First-principles data

the gas-phase silylation Mo((CH3)3CN)2Cl2 + SiH4 → Mo((CH3)3CN)2(SiH3)Cl + HCl was studied in ωB97X-D3(BJ), where its new Mo–Si bond length in the first product equals 2.51 angstrom, its Mayer bond order of the first product's new molybdenum–silicon bond equals 0.95, its Hirshfeld partial charge on the Mo atom of the first product equals 0.59 e, its length of the newly formed H–Cl bond in the second product equals 1.28 angstrom and its BO_Mayer(H–Cl) of the new bond in product 2 equals 0.99.